Calculated properties

We ran r2SCAN+rVV10 on the band of the rock of CH2 bonded to C and N (mixed with the rock of CH3 bonded to C; 2 modes per cell) at the reacting site after the step O-H* + SiMe3(NEt2) → O-SiMe2(NEt2)* + CH4 on amorphous SiO2 with 4.1 OH per nm² (1.5 nm² cell) (remark: such values missed their lab check in r2SCAN+rVV10; one small patch, and a learned potential made the glass; the product may have lower forms) and found that its harmonic wavenumber of the lowest mode in the band is 785 cm⁻¹ and its ω_harm (highest mode of the band) is 794 cm⁻¹.